We ran WC on the neutral point defect Co_{i} in fluorite-type cobalt disilicide [No. 225] (supercell of 24 atoms) and found that its density of states N(E) averaged over approximately EF ± 0.4 eV is 0.353 states/eV per atom.
We ran LDA on cubic rhenium(VI) oxide and found that its density of states N(E) averaged over approximately EF ± 0.4 eV is 0.205 states/eV per atom.
When GePd3PtSi3 [No. 6] is calculated with LDA, the density of states N(E) averaged over approximately EF ± 0.4 eV is 0.264 states/eV per atom.
When the point defect P_{C} in CHfSiTi [No. 26] (1-in-8 replacement) is calculated with optB88-vdW, the density of states N(E) averaged over approximately EF ± 0.4 eV is 0.385 states/eV per atom.
We ran GGA-PBEsol on the neutral point defect Ir_{V} in Ir3V [No. 139] (supercell of 32 atoms) and found that its density of states N(E) averaged over approximately EF ± 0.4 eV is 0.820 states/eV per atom.
We ran GGA-PBEsol on the point defect Sn_{Al} (site 4 of 5) in Al10NbTa [No. 149] (dopant: Sn, 10%) (remark: doubtful) and found that its density of states N(E) averaged over approximately EF ± 0.4 eV is 0.326 states/eV per atom.
When Zn substituting for In in InNa3O2 [Pmmm] (1 in 4) is calculated with GGA-PBE, the density of states N(E) averaged over approximately EF ± 0.4 eV is 0.189 states/eV per atom.
We ran optB88-vdW on the point defect Nb_{Ta} in F3O2Ta2 [No. 15] (1-in-8 replacement) (remark: doubtful) and found that its density of states N(E) averaged over approximately EF ± 0.4 eV is 0.367 states/eV per atom.
We ran GGA-PBEsol on the point defect As_{P} in InPPd5 [No. 123] (dopant: As, 16.7%) and found that its density of states N(E) averaged over approximately EF ± 0.4 eV is 0.204 states/eV per atom.
We ran GGA-PBEsol on the neutral point defect v_{N} (site 1 of 2) in Hf4N3 [No. 139] (supercell of 35 atoms) and found that its density of states N(E) averaged over approximately EF ± 0.4 eV is 0.439 states/eV per atom.
When a neutral Sb-on-Pt antisite in half-Heusler MgPtSb [F-43m] (24-atom cell) is calculated with GGA-PBE, the density of states N(E) averaged over approximately EF ± 0.4 eV is 0.296 states/eV per atom.
We ran GGA-PBE on the point defect P_{N} in CNTi2 [No. 166] (dopant: P, 14.3%) and found that its density of states N(E) averaged over approximately EF ± 0.4 eV is 0.332 states/eV per atom.
We ran PBE+D3 on the neutral point defect v_{P} in P4Si3 [No. 220] (supercell of 28 atoms) (remark: doubtful: the average over energy may be far from the value at the Fermi level itself, and can even change the other way) and found that its density of states N(E) averaged over approximately EF ± 0.4 eV is 0.301 states/eV per atom.
When the point defect Pb_{Ti} (site 2 of 2) in HfN2Ti [No. 10] (1-in-6 replacement) is calculated with GGA-PBE, the density of states N(E) averaged over approximately EF ± 0.4 eV is 0.384 states/eV per atom.
We ran GGA-PBEsol on C2TaTi [No. 166] and found that its density of states N(E) averaged over approximately EF ± 0.4 eV is 0.290 states/eV per atom.
When BaGe2Sn [No. 63] is calculated with LDA, the density of states N(E) averaged over approximately EF ± 0.4 eV is 0.356 states/eV per atom and the enthalpy of mixing ΔH_mix from the P63/mmc end members BaSn3 and BaGe3 is 30.55 meV atom⁻¹.